Calculated properties

reaction CoCp2* → Co(cyclo[CCHCHCHCH])(Cp)* + H* on Co(0001)
functional: RPBE//rev-vdW-DF2
remark: it probably has a faster way to split
energy barrier for the surface reaction from the adsorbed initial state: 0.69 eV
energy of the activated complex relative to the reactant in the gas phase: 0.56 eV

amorphous InGaZnO_x (In/Ga/Zn molar ratio 2/1/2), O atom (neighbours Ga at 1.87 Å (which has 4 O), Zn at 2.10 Å (4 O), In at 2.26 Å (5 O), In at 2.30 Å (4 O); 2.08 Å from the defect) at an O vacancy (charge +1; the missing O was bonded to 2 In and 1 Ga; nearest metals In at 1.7 Å, In at 2.1 Å, Ga at 2.1 Å, Ga at 3.2 Å and Zn at 3.4 Å)
functional: LAK on r²SCAN geometries
remark: not checked against measurements; a learned potential made the glass; it may ionize in a larger cell; this form is never the stable one in HSE06
¹⁷O isotropic hyperfine coupling constant: -69.4 MHz
smallest-magnitude principal value of the ¹⁷O hyperfine tensor: -58.6 MHz
intermediate-magnitude principal value of the ¹⁷O hyperfine tensor: -58.8 MHz
¹⁷O HFC tensor principal value of greatest magnitude: -90.9 MHz

cyclic adsorbate cyclo[CH(O)CHCHCHCH] on a Mo(110) slab
functional: r²SCAN+rVV10//rev-vdW-DF2
remark: the same calculation in rev-vdW-DF2 missed its lab check
formation energy (gas-phase references: H2O, CH4, H2): 3.85 eV

wurtzite GaN with Ca on 12.5% of the cation sites and Si on 12.5% of the cation sites, stress-free, one quasi-random Ga36Ca6Si6N48 cell
functional: r²SCAN+rVV10
remark: not checked against measurements
longitudinal sound velocity v33^D: 7.85 km/s